Computed values

We ran r2SCAN+rVV10 + transition-state theory with a kT/h prefactor on an intact Al–O bond near the interface of non-crystalline Al₂O₃ on a monolayer of MoS₂ (2.1 Å into the amorphous Al2O3 from interface 1, total charge 0, reaction: among the atoms of Al-O + HF, a step that breaks Al-O, Al-O, Al-O and O-H and forms Al-O, Al-O and O-H) (remark: one path at one site in one model; a more direct path may be much lower; may include a change elsewhere in the stack; not checked against measurements) and found that its log10 of the zero-point-corrected forward rate per second (at 125 °C) is 7.5, its log10 of the zero-point-corrected forward rate per second (at 400 °C) is 10.0, its log10 of the zero-point-corrected reverse rate per second (at 125 °C) is 3.6 and its log10 of the zero-point-corrected reverse rate per second (at 400 °C) is 7.6.
When a Ga dangling bond (backed by three N) near the interface of HfO2 on GaN(0001) (0.7 Å into the GaN from interface 1, the Ga face, (0001), of GaN against HfO2, total charge 0, reaction: Ga• + HF → Ga-F + H) is calculated with RPBE + transition-state theory with a kT/h prefactor (remark: one path at one site in one model; the released atom ends up bonded, not free; not checked against measurements), the log10 of the zero-point-corrected forward rate per second (at 125 °C) is 4.6 and the log10 of the zero-point-corrected forward rate per second (at 400 °C) is 8.2.